Calculated properties

Task: estimate the DFT-r2SCAN result for NaLiSnO3 (space group No. 5).
Answer: CBM effective mass 0.42 m₀

Task: estimate the DFT (LDA) result for Ba6HfO8 (space group No. 225).
Answer: E_form -3.24 eV/atom

Task: estimate the DFT (LDA) result for CoCuSn2 (space group No. 119).
Answer: D(E) averaged from about 0.2 eV below to about 0.2 eV above EF 0.780 states/eV per atom, ⟨vF⟩ 3.446 10⁵ m/s, spin polarization P close to the Fermi level -16.60 % and largest atomic spin magnetic moment 0.345 μ_B

Task: estimate the WC result for Hf2ZrN (space group No. 65) (uniaxial [010] strain of +1.2%).
Answer: computed bandgap 0.00 eV

Task: estimate the DFT (LDA) result for TiSn2O6 (space group No. 162).
Answer: volume per atom 11.1 Å3/atom

Task: estimate the r2SCANh result for Pb4Se3S (space group Cm).
Answer: computed bandgap 1.56 eV

Task: estimate the DFT (LDA) result for Zr2N (space group No. 164).
Answer: D(E) averaged from about 0.2 eV below to about 0.2 eV above EF 1.018 states/eV per atom and ⟨vF⟩ 2.565 10⁵ m/s

Task: estimate the DD-RSH-CAM result for Rb2H2Se (space group No. 15).
Answer: computed Eg (direct) 5.495 eV